DFT results

At the DD-PBE0 on HSE06 geometries level, a defect pair of the Ga vacancy and As replacing N in gallium nitride (charge -2, spin 1/2, about Cs symmetry, nucleus: Ga with 4 N at 1.94 to 1.95 Å, 5.41 Å from the atom with the most spin, mean of 2 alike) shows a ⁶⁹Ga quadrupole coupling constant of 2.99 MHz and a site spin magnetisation (Voronoi-cell integration) of 0.003 electrons.